Calculations on LaIr$_4$Zn in P$\bar{6}$m2 with r2SCAN yield an ε″ (interband, 0.5 eV) of 92, an ε″ (interband, 0.75 eV) of 65, an ε″ (interband, 1 eV) of 52, an ε″ (interband, 1.25 eV) of 51, an ε″ (interband, 1.5 eV) of 33 and an ε″ (interband, 2 eV) of 23.